TiMo8 (C2/m, #12)
functional: MACE-MPA-0 (machine-learned potential)
softest optical mode frequency at q = 0 (negative if unstable): 163.5 cm-1

Ba5Se3STe (Cm)
functional: PBE0
calculated E_gap: 3.4 eV

Nb3MoCN2(100) slab (Immm, #71), 6.5 Å thick layer
functional: DFT (PBEsol)
calculated E_gap: 0.0 eV

Rb2ZrBr6, (111) film, approximately 12 Å thick, indexed in the ordered unit cell, with Cs on the outermost Rb sites
functional: vdW-DF3-opt1
electron affinity χ: 3.6 eV

Mo3S2SeTe3 (Cm, #8), sheet, 2L
functional: DFT-LDA
remark: doubtful
IP: 5.4 eV

pyrochlore bismuth platinate, substitutional aluminum on the platinum site, on 1 of 8 sublattice sites
functional: DFT (PBEsol)
ΔE_sub: -5.8 eV

CsGdZnTe3 (Cmcm), neutral Te vacancy (6-fold site), 36-atom cell
functional: r2SCAN meta-GGA
net spin magnetic moment per cell: 42 μ_B
largest single-site spin moment (m_max): 7.052 μ_B

HfPdNiAl(11-20) slab (P-6m2, #187), 8.3 Å thick layer
functional: HISS
work function: 4.4 eV

TiNbWAl5 (P4/mmm, #123)
functional: r2SCAN meta-GGA
electronic density of states near the Fermi level (within about 0.4 eV): 0.513 states/eV per atom

UPb2TeO8 (P21/c, #14), neutral missing oxygen atom (site 4 of 4), supercell size: 24 atoms, reference: pure elements
functional: r2SCAN meta-GGA
E_form: 1.9 eV

Hf2IrAl3 (R-3m), neutral Hf-on-Ir antisite, 24-atom cell
functional: DFT-LDA
electronic density of states near the Fermi level (within about 0.4 eV): 0.739 states/eV per atom

Mg4IrZn (I4/m), Rh substituting for Ir, 1 in 10
functional: r2SCAN meta-GGA
ΔE_sub: 0.0 eV

TiCuAl (Amm2), neutral Cu-on-Ti antisite (next to 5 Al, 7 Cu and 4 Ti), 36-atom cell
functional: DFT (PBEsol)
electronic density of states near the Fermi level (within about 0.4 eV): 0.816 states/eV per atom
spin polarization ratio near the Fermi energy: -3.13 %
net spin magnetic moment per cell: 6.755 μ_B
largest single-site spin moment (m_max): 0.818 μ_B

Ta2RuCo5 (Cmmm), Ag substituting for Ru, 1 in 4
functional: r²SCAN+rVV10
electronic density of states near the Fermi level (within about 0.4 eV): 0.883 states/eV per atom

MgHg3SeTe3(11-20) slab (R3m, #160), 11.3 Å thick layer
functional: r2SCAN meta-GGA
IP: 5.4 eV

Sc4RuPd3(110) slab (P4/mmm, #123), 4.5 Å thick layer
functional: HISS
work function: 3.6 eV